1. Si2N2O (Cmc21), vacancy of N, charge -2, spin 1/2, about C1 symmetry, nucleus: N with 3 Si at 1.68 to 1.88 Å, 1.88 Å from the atom with the most spin: PBEsol on HSE06 geometries isotropic hyperfine parameter A_iso of ¹⁴N 37.9 MHz, axial part b of the ¹⁴N hyperfine interaction (A∥ = a_iso + 2b) 1.65 MHz, ¹⁴N quadrupole coupling constant e²qQ/h -1.81 MHz, N↑ − N↓ in the atom's Voronoi cell 0.050 electrons
2. a-InGaZnO4 cooled at a rate of 270 × 10¹² K/s, O atom (bonded to 2 Ga and 2 Zn; 3.86 Å from the defect) at interstitial H (charge -1; as H on metal; nearest metals Zn at 1.6 Å, Zn at 1.8 Å, In at 2.7 Å, Zn at 3.2 Å and Zn at 3.6 Å): r²SCAN (remark: not checked against measurements; a learned potential made the glass; the structure isn't a minimum in HSE06; usually not the lowest form at this charge; without the cell's charged background, about 0.2 eV higher per unit of positive charge; with the core hole its sign may differ) O 1s XPS binding energy shift (initial-state approximation) referenced to the mean of all O sites in the defect-free film -0.02 eV, initial-state chemical shift of the O 1s XPS binding energy from the same atom's defect-free value -0.06 eV
3. decomposition of adsorbed SiH3N(C(CH3)(NCH3))(CH3) to adsorbed SiH2N(C(CH3)(NCH3))(CH3) and adsorbed H over Cu(111): harmonic transition-state theory on rev-vdW-DF2 (remark: this method missed its lab check on barriers; it probably has a faster way to split) log10 of the forward rate coefficient in s⁻¹ at 200 °C 13.0, log10 of the forward rate coefficient in s⁻¹ at 300 °C 13.1, log10 of the forward rate coefficient in s⁻¹ at 400 °C 13.1, log₁₀(k_−1/s⁻¹), reverse step, per site with θ = 1 for each reacting adsorbate, T = 300 °C 7.0, log10 of the reactive sticking coefficient at 300 °C 0.0
4. alpha-Al2O3 (R-3c), vacancy of Al, charge +2, spin 3/2, about C1 symmetry, nucleus: O with 3 Al at 1.87 to 1.93 Å, with the most spin, mean of 2 alike: r2SCAN on HSE06 geometries (remark: a lower, rearranged state exists; the state is in doubt; in a test radical the isotropic part was over 25% off the all-electron value) ¹⁷O A_iso -30.9 MHz, anisotropic part b of the ¹⁷O hyperfine interaction (A∥ = a_iso + 2b) -37.6 MHz
5. reaction 2/3 Al(CH3)3(g) + MoO2Cl2(g) → Mo(s) + 2/3 AlCl3(g) + 2 CO(g) + 3 H2(g): r2SCAN+rVV10//rev-vdW-DF2 (remark: this method missed its lab check, putting depositions too far uphill) reaction energy without zero-point or thermal corrections 2.93 eV, Gibbs free energy change at 200 °C for gaseous reactants and products each at 1 bar 0.07 eV, Gibbs free energy change at 300 °C for gaseous reactants and products each at 1 bar -0.40 eV, Gibbs free energy change at 400 °C for gaseous reactants and products each at 1 bar -0.88 eV
6. the gas-phase oxidative addition RhCl(PF3) + CH4 → RhH(CH3)Cl(PF3): PBE0-D3(BJ)//ωB97X-D3(BJ) (remark: the same calculation in ωB97M-V missed its lab check on activation energies) activation enthalpy at 298 K relative to the separated reactants on the singlet surface 0.0 kJ mol⁻¹
7. Ir_i in amorphous HfO2, q = +1, mean over supercells: DD-PBE0 on r2SCAN geometries (remark: not checked against measurements; a learned potential made the glass; a lower path may be missing) barrier to diffuse 10 Å from its lowest-energy site 3.99 eV
8. amorphous SiO2 with 4.1 OH per nm², reaction Mo(CO)6 → Mo(CO)5* + CO at a full inhibitor layer of butylphosphonic acid (bound by BuPO3H2 + OH* → PC4H10O3* + H2O; 3.4 per nm²), 1.45 nm² cell: rev-vdW-DF2//r2SCAN+rVV10 (remark: not checked against measurements; one patch of a glass that a learned potential made; the slab has a lower form) energy of the adsorbed products relative to the separated reactants 1.95 eV, ΔE_rxn (separated reactants → separated products) 2.14 eV
9. ZrO2:Ti (Pca2₁, Ti on 6.25% of cation sites), film orientation (001), biaxial strain -3%, one Zr30Ti2O64 SQS, switching path: uniform, via tetragonal: r2SCAN+rVV10 mean displacement of the anion sublattice relative to the cation sublattice 0.635 angstrom, effective charge of an anion over its travel -2.08 e
10. HfSiO4 (I41/amd, no. 141), vacant Hf site (Va(Hf)), charge -1, spin 1/2, about C1 symmetry, nucleus: Hf with 8 O at 1.97 to 2.36 Å, 2.36 Å from the atom with the most spin: HSE (remark: this charge is never the stable one; the isotropic part lacks core polarization) smallest-magnitude principal value of the ¹⁷⁷Hf hyperfine tensor -11.5 MHz, principal component of A(¹⁷⁷Hf) with the second-largest magnitude -11.8 MHz, principal component of A(¹⁷⁷Hf) with the largest absolute value -13.1 MHz
11. breaking of the Si-O bond in a cluster model of SiO2, Si(OH)3-OSi(OH)3, on reaction with HCl in the aqueous phase, reactants plus 3 explicit H2O, preformed etchant complex conc. 1 M, associative mechanism: PBE0-D3(BJ)/SMD//B3LYP-D4 (remark: this method missed its lab check) free energy of the pre-reaction complex with respect to the isolated reactants at 25 °C -8.5 kJ mol⁻¹, ΔG‡(TS1) relative to separated reactants (Si–Cl formation + 2 H transfers, 25 °C) 68.3 kJ mol⁻¹, Gibbs free energy of the intermediate (adduct) relative to the separated reactants at 25 °C 69.3 kJ mol⁻¹, Gibbs free energy of TS2 (Si–O bond cleavage) relative to the separated reactants at 25 °C 84.0 kJ mol⁻¹, G_rel of the product complex (25 °C, reference: infinitely separated reactants) 48.0 kJ mol⁻¹
12. O-site Cl in amorphous In-Ga mixed oxide ([In]:[Ga] = 1:2), site: O, original coordination: 3 Ga (1.87, 1.88, 2.04 Å), Fermi level: CBM, reference states: ½Cl2 and ½O2: HISS (remark: a learned potential made the glass; not checked against measurements; one site in one model) E_form, charge state +1 2.90 eV, E_form, charge state -1 3.84 eV
13. m-HfO2 (011) slab in vacuum (P21/c, 5 cation layers), before adsorption: r2SCAN+rVV10 (remark: not checked against measurements) cation sublattice layer spacing L1–L2 (L1 at the face with the higher vacuum level E_vac) 2.078 angstrom, cation sublattice layer spacing L2–L3 (L1 at the face with the higher vacuum level E_vac) 1.500 angstrom, cation sublattice layer spacing L3–L4 (L1 at the face with the higher vacuum level E_vac) 2.258 angstrom, cation sublattice layer spacing L4–L5 (L1 at the face with the higher vacuum level E_vac) 1.265 angstrom
14. H interstitial defect in amorphous Ga2O3: HSE06 (relaxed in HSE06) (remark: a learned potential made the glass; not checked against measurements; in r2SCAN it would probably ionise first at some sites) σ of the lowest single-hop Em over sites (H transfer from metal to metal, charge -1) 0.46 eV
15. GaN, complex formed by P substituting for N and P substituting for N (P(N)–P(N)), charge state +2: r²SCAN Bader charge of one Ga atom 1.9 Å from the defect center 1.31 e, mean Bader charge on 4 Ga atoms at 2.7 Å from the defect centre 1.48 e, mean Bader charge on 2 N atoms at 2.9 Å from the defect centre -1.59 e, mean Bader charge on 2 N atoms at 3.1 Å from the defect centre -1.57 e, mean Bader charge on 2 N atoms at 3.5 Å from the defect centre -1.60 e, mean Bader charge on 2 Ga atoms at 3.6 Å from the defect centre 1.50 e
16. reaction of [Sn(OH)4(H2O)2] with H⁺ and Cl⁻ in water to give [SnCl(OH)3(H2O)2] and H2O: LC-ωPBE-D3(BJ)/SMD//B3LYP-D4 with no outer waters and a literature proton hydration energy (remark: not checked against measurements, and ωB97M-V/SMD's mean absolute error on binding constants is 8.1 log units) log10 equilibrium constant (25 °C) 12.9